Computed values

compound  symmetry  case  functional  atomic volume [A^3/atom]
Zr-Ta-Ir-Rh compound Zr6Ta3Ir2Rh  Cmmm  +0.75% equibiaxial strain in (100)  PET-OMAD-S (machine-learned potential)  18.5
PdAu2Ga  Fmmm  -  GGA-PBEsol  15.9